At the DFT-PBEsol level, the Ge2ScSbTe5(010) surface [Cm] (11.9 Å film) shows an electron affinity of 3.94 eV.

According to rVV10, a two-dimensional structure of CdI2-type HfS2 (1 layer) has a ΔHf of -1.61 eV per atom.

At the SCAN level, a two-dimensional structure of PbS shows an IP of 4.41 eV.

According to PET-OMat-S (machine-learned potential), PbSnSSe [Pmm2] has a ΔHf of -0.48 eV per atom.

According to PBE+D3(BJ), the (11-20) surface of Ga2Al3As4Sb [R3m] (4.1 Å film) has a calculated bandgap of 1.71 eV.

According to PBE+D3(BJ), a two-dimensional structure of ordered SnSe0.5S1.5 [P-3m1] (2 layers) has a harmonic average of the effective mass of holes over crystal directions of 0.478 mₑ.

According to HSE06@PBE, the (110) surface of CsKF2 [P4/mmm] (11.4 Å film) has a calculated minimum direct energy gap of 6.246 eV.

At the DFT (LDA) level, the KTiPBr(11-20) surface [R3m] (3.8 Å film) (remark: doubtful: it includes the strain energy of another functional's geometry) shows a surface energy per unit area of 0.48 J m⁻².